Q: What does r2SCAN give for a Zn atom (bonded to 5 O; 3.83 Å from the defect) at an O vacancy (charge 0; the missing O was bonded to 1 In, 1 Ga and 2 Zn; nearest metals In at 1.5 Å, Ga at 1.8 Å, Zn at 2.2 Å, Zn at 2.7 Å and Ga at 3.5 Å) in a-InGaZnO4 cooled at a rate of 3 × 10¹² K/s (remark: not checked against measurements; a learned potential made the glass; includes a lasting rearrangement of the glass; with the core hole its sign may differ)?
A: The initial-state Zn 1s binding-energy shift (relative to its element's mean in the defect-free film) is 0.07 eV and the initial-state Zn 1s binding-energy shift (relative to the same atom without the defect) is 0.08 eV.